{"formula": "PdAl2", "sg": "Fm-3m", "xc": "MS2", "density of states within about 0.4 eV of the Fermi level [states/eV per atom]": 0.403}
{"formula": "NiPt2Co", "sg": "P4/mmm", "xc": "OFR2", "density of states within about 0.4 eV of the Fermi level [states/eV per atom]": 1.072, "spin polarisation near the Fermi level [%]": -49.65, "largest spin moment on one atom [μB]": 2.005}